| crystal | case | method | remark | d(Y–O) between the attacked and leaving atoms [Å] | distance between the attacked Y and the Cl of the molecule [Å] | distance between the Cl of the molecule and the transferred H [Å] | O···H distance (leaving atom to transferred atom) [Å] |
|---|---|---|---|---|---|---|---|
| Y2O3 in the amorphous state | reaction Y-O + HCl → Y-Cl + H-O of one molecule with one Y-O bond, reaction product for a single bond of length 2.19 Å selected for low TS energy, target Y bound to 6 O, departing O bound to 3 Y at 113° and 124° from the bond | r2SCAN+rVV10 | a learned potential made the glass; other bonds change too; the molecule falls apart with no barrier; the attacked bond doesn't fully break | 2.39 | 2.81 | 2.27 | 0.98 |